r²SCAN gives Fe2GaSi [P4/mmm] a mean Bader atomic volume of iron of 11.2 Å^3, a mean Bader atomic volume of gallium of 11.1 Å^3 and a mean Bader atomic volume of silicon of 10.0 Å^3.

r²SCAN predicts that BaZrIr [P4/nmm] has a formation enthalpy of -0.6 eV/atom.

r²SCAN predicts that Ba2InNbO6 [P4/mmm] has a bulk elastic modulus of 149 GPa.

r2SCAN+rVV10 shifted to the HSE06 gap gives RbCaCdBr5 [C2/c] a lowest photon energy with direct absorption coefficient α_dir ≥ 1 μm⁻¹ of 4.65 eV, a calculated absorption onset energy minus bandgap of 0.06 eV, a lowest photon energy with direct absorption coefficient α_dir ≥ 10 μm⁻¹ of 5.21 eV, a 589 nm absorption coefficient due to k-conserving transitions of 0.00 per μm and a limiting efficiency of a 0.5-micrometre-thick solar cell based on the direct absorption spectrum of 0.0 %.

r²SCAN predicts that TiFeAl [Pnma] has a PDOS(EF) of titanium 3d orbitals per eV per atom of Ti of 0.50, a PDOS(EF) of iron 3d orbitals per eV per atom of Fe of 0.59 and a PDOS(EF) of aluminum 3p orbitals per eV per atom of Al of 0.13.

r²SCAN gives CaRhGe [P21/c] a zz component of the Ca electric-field-gradient tensor in its principal axis system of -1.16 ×10²¹ V/m², a (Vxx − Vyy)/Vzz at the Ca site of 0.63, a Ca quadrupolar coupling magnitude of 1.14 MHz, a highest Ca NQR frequency of 0.234 MHz, a zz component of the Rh electric-field-gradient tensor in its principal axis system of -4.69 ×10²¹ V/m² and a (Vxx − Vyy)/Vzz at the Rh site of 0.67.

r²SCAN predicts that Na2Ru3O8 [C2/m] has an energy separation to the next valence band of the same spin of 0.17 eV.

r²SCAN gives Ce2Rh3Ge5 [Ibam] a ħω_p of 1.84 eV, a vF,rms of 1.87 ×10⁵ m/s, a resistivity–mean free path product (ρλ) of 30.8 ×10⁻¹⁶ Ω m², a minimum plasma frequency of 1.52 eV, a maximum plasma energy ħω_p of 2.10 eV and a product of resistivity and electron mean free path along the most favourable axis of 27.0 ×10⁻¹⁶ Ω m².

r2SCAN+rVV10 gives Zr3SbSe8 [R-3m] a formation enthalpy of -1.2 eV/atom.

r2SCAN+U predicts that ScVO3 [R-3] has an atomic volume of 11 Å³/atom.

r²SCAN gives Sc6Ir5Sn [Immm] a reflectance at a wavelength of 450 nm of 31 %, a reflectance at a wavelength of 550 nm of 42 %, a reflectance at a wavelength of 633 nm of 56 % and a reflectance at a wavelength of 650 nm of 59 %.

r2SCAN shifted to the HSE06 gap gives LaPO4 [P6222] a long-wavelength limit of the optical refractive index n∞ of 1.64, a high-frequency dielectric constant ε∞ of 2.68, a RI at 589 nm of 1.65, a birefringence in the long-wavelength limit of 0.047, a birefringence at 589 nm of 0.049 and an Abbe no. of 64. In experiments on LaPO4 (monazite, P21/c), the refractive index is 1.84 (at 589 nm, greatest principal value).

r²SCAN predicts that Nb3V3Sb2 [Pmm2] has a shortest V–V distance of 2.51 Å, a shortest Nb–V bond length of 2.54 Å, a shortest Nb–Nb distance of 2.58 Å and a shortest V–Sb bond length of 2.83 Å.

r²SCAN gives Ba2Mg2As2O [C2/m] a zz component of the Ba electric-field-gradient tensor in its principal axis system of 3.35 ×10²¹ V/m², a (Vxx − Vyy)/Vzz at the Ba site of 0.50, a Ba quadrupolar coupling magnitude of 19.1 MHz, a highest Ba NQR frequency of 9.96 MHz, a zz component of the Mg electric-field-gradient tensor in its principal axis system of -1.40 ×10²¹ V/m² and a (Vxx − Vyy)/Vzz at the Mg site of 0.63.

r²SCAN gives Au3InSn [Pmmn] a CIELAB lightness L* of 89, a CIE a* of 0.00, a CIE 1976 b* coordinate of 5 and a CIELAB chroma C* of 5.

r2SCAN+rVV10 predicts that Sr4Bi2N [Cmmm] has a ħω_p of 2.22 eV, a vF,rms of 3.27 ×10⁵ m/s, a resistivity–mean free path product (ρλ) of 36.4 ×10⁻¹⁶ Ω m², a minimum plasma frequency of 1.59 eV, a maximum plasma energy ħω_p of 2.74 eV and a product of resistivity and electron mean free path along the most favourable axis of 27.2 ×10⁻¹⁶ Ω m².